Q: What does r2SCAN+SOC give for Mo substituting for Au in A15 V3Au (space group Pm-3n) (1 in 8)?
A: The D(E) averaged from about 0.4 eV below to about 0.4 eV above EF is 1.215 states/eV per atom.

Task: estimate the SCAN result for Ru₄AlGe₅ (space group Amm2) (remark: doubtful: it includes the strain energy of another functional's geometry).
Answer: energy of mixing ΔE_mix (reference states: Ru₂Al₃ and Ru₂Ge₃, both in space group I4/mmm) -26.20 meV/atom

Task: estimate the r2SCAN+D3(BJ) result for a 2D slab of NbMoS₃Se (space group Pm) (1-layer slab).
Answer: average nearest-neighbor distance 2.443 Å, thickness between the outermost atoms 3.246 Å, a-axis length 3.303 Å and cell parameter along the b axis 5.717 Å

Task: estimate the DFT-r2SCAN result for a Pb_Pt center in Pt₃Bi₂Se₂ (space group I2₁3) (sublattice concentration 1/12).
Answer: substitution energy E_sub 1.46 eV

Q: What does DFT-HSE06 give for the (10-10) surface of Mg2MnPd3 (space group P-3m1) (7.6 Å film) (remark: not the ground state)?
A: The E_vac − EF is 3.83 eV.

Task: estimate the PBEsol+DMFT result for an In_Pt center in Ca₇CuPt₂O₁₂ (space group C2) (sublattice concentration 1/4).
Answer: largest long-lived d-shell local moment in the paramagnetic state 0.804 Bohr magnetons and maximum equal-time d-shell moment 0.921 Bohr magnetons

Task: estimate the optPBE-vdW result for a BaO₆Br₂(010) slab (space group C2/c) (film thickness 8.1 Å).
Answer: electron affinity 3.07 eV

Task: estimate the DFT-PBEsol result for PdCuZnAl (space group P4mm).
Answer: formation energy per atom -0.47 eV atom⁻¹

Task: estimate the WC result for a neutral V_Cd center (site 4 of 4) in Cd₄Hg₂Se₅Te (space group Cm) (36-atom supercell, referenced to the pure elements) (remark: doubtful: it includes the strain energy of another functional's geometry).
Answer: formation energy 2.83 eV

Task: estimate the PET-MAD-S 1.6 (machine-learned potential) result for the (110) surface of tetragonal GeP (space group I4mm) (7.5 Å film).
Answer: γ_surf 0.60 J/m2

Q: What does DFT-PBEsol give for CdHg₂Zn₂Te₅ (space group C2)?
A: The formation energy per atom is -0.29 eV atom⁻¹.

Task: estimate the DFT-r2SCAN result for HfTaGaC (space group P3̄m1).
Answer: a-axis length 3.194 Å, c-axis lattice parameter 13.71 Å, volumetric mass density 12.10 g cm⁻³, average nearest-neighbor distance 2.371 Å and minimum nearest-neighbour distance 2.194 Å

Task: estimate the DFT-HSE06 result for a 2D slab of HfSn₂S₂Se₄.
Answer: electron affinity 5.27 eV

Task: estimate the DFT-PBEsol result for TiNbMoZn (space group P4mm).
Answer: compression modulus 167 GPa

Task: estimate the HSEsol result for a SrMg₂Zn₂(100) slab (space group I4/mmm) (film thickness 13.3 Å).
Answer: calculated energy band gap 0.00 eV

Q: What does DFT-HSE06 give for the (001) surface of MnBiSe2Br (space group Pnma) (12.7 Å film) (remark: not the ground state)?
A: The ionization potential (IP) is 5.08 eV.

Q: What does DFT-PBEsol give for NbAlC (space group P4/nmm)?
A: The mean atomic volume is 13.1 Å^3/atom.

In experiments on undoped HfS2 (P-3m1), the band gap is 1.96 eV (indirect).
Q: What does rVV10 give for a Ni_Hf center in 1T-HfS₂ (sublattice concentration 1/9) (remark: doubtful)?
A: The calculated largest energy gap near the Fermi level is 0.389 eV.

Q: What does DFT-r2SCAN give for Ca₂Pd₂CuGe₃ (space group Pm) (remark: doubtful: a label or description may not fit the structure that was computed)?
A: The a-axis length is 4.233 Å and the cell parameter along the b axis is 4.206 Å.

Q: What does DFT-PBEsol give for Nb₅In (space group P4/mmm)?
A: The single-crystal elastic constant C33 is 233.2 GPa, the single-crystal elastic constant C44 is 40.66 GPa, the Voigt-Reuss-Hill Poisson ratio ν_VRH is 0.360, the polycrystalline longitudinal sound velocity is 5.143 km/s, the transverse wave speed cT in a polycrystalline solid is 2.407 km/s and the Debye temperature from elastic wave velocities is 307.3 K.

Task: estimate the TASK result for the (100) surface of ScNbSi (space group P4/nmm) (9.6 Å film).
Answer: calculated energy band gap 0.00 eV

Task: estimate the DFT-HSE06 result for a Mo_Ta center in TiTa₂W₃ (space group P4/mmm) (sublattice concentration 1/8).
Answer: substitution energy E_sub -0.13 eV

Task: estimate the Stillinger-Weber (force field) result for Zn3HgSe2Te2 (space group Cm).
Answer: mean atomic volume 26.8 Å^3/atom

Q: What does DFT-PBEsol give for an Au₃Cu(101̄1) slab (space group P6₃/mmc) (film thickness 10.1 Å)?
A: The γ_surf is 1.22 J/m2.